| formula | space group | case | functional | remark | result |
|---|---|---|---|---|---|
| aluminium (Al) | - | (0001)-oriented film, ~14 Å thick | DFT-LDA | doubtful | DOS within ~0.2 eV of EF 0.438 states/eV per atom |
| Ti4RuNi3 | P4/mmm | Co substituting for Ru, 1 in 4 | GGA-PBEsol | - | energy of substitution 0.52 eV |